At the r2SCAN level, the (10-12) trigonal MoTaCN surface in P3m1, trigonal shows a surface energy γ of 3.24 J/m2.
According to SCAN, spinel V2LiO4 has a calculated density of 4.16 g/cm3 and a DOS at E_F of 0.12 per eV per atom.
At the r2SCAN+rVV10 level, tetragonal VMgS2 in P4/mmm, tetragonal shows a calculated band gap E_g of 1.08 eV.
At the r2SCAN+rVV10 level, tetragonal ordered Cs1.5Rb0.5PbGe in I-42d, tetragonal shows a formation energy of -0.34 eV atom⁻¹.
At the Meep, on r2SCAN+rVV10 with the gap of HSE06 level, rhombohedral InScSe2 in R-3m, rhombohedral shows a wire-grid polarizer extinction ratio at 365 nm of 34.4 dB and a WGP transmittance at 365 nm of 57 %.
According to r2SCAN, the (110) surface of CoTiN2 in I-42d has a VBM depth below vacuum of 3.64 eV.
At the r2SCAN level, tetragonal BePtMn in I4mm, tetragonal shows a calculated density of 11.22 g/cm3, a formation energy ΔE_cp relative to the most competing phases of 152 meV per atom, a cohesive energy per atom of 4.72 eV atom⁻¹ and a DOS at E_F of 0.37 per eV per atom.
At the r2SCAN+rVV10 level, Bi2O2Te in I4/mmm shows a G of 39 GPa and a modulus of elasticity of 102 GPa.
At the r2SCAN level, Fe2NiSi in F-43m shows a calculated density of 7.41 g/cm3, a formation energy ΔE_cp relative to the most competing phases of 13 meV per atom, a cohesive energy per atom of 4.97 eV atom⁻¹ and a DOS at E_F of 0.43 per eV per atom.
At the Boltzmann equation in r2SCAN+rVV10 level, monoclinic CdTlKSe3 in Cc, monoclinic (temperature: 300) shows an average lattice thermal conductivity at 300 K from the Boltzmann transport equation with r2SCAN of 0.51 W/m·K, a worst-direction phonon thermal conductivity k_ph at 300 K (Boltzmann transport, r2SCAN) of 0.29 W/m·K, a lattice thermal conductivity anisotropy ratio κ_max/κ_min at 300 K (BTE, r2SCAN) of 2.18, a mean relative phonon linewidth at 300 K (dispersion-corrected r2SCAN) of 3.9 % and a relative coherence contribution to the lattice thermal conductivity at 300 K (dispersion-corrected r2SCAN) of 32 %.
At the r2SCAN+rVV10 level, orthorhombic Bi6Nd14O15 in Amm2, orthorhombic shows a formation energy of -2.96 eV atom⁻¹.
At the HSE06 level, orthorhombic Rb2Te2 in Pbam, orthorhombic shows a calculated band gap E_g of 0.99 eV.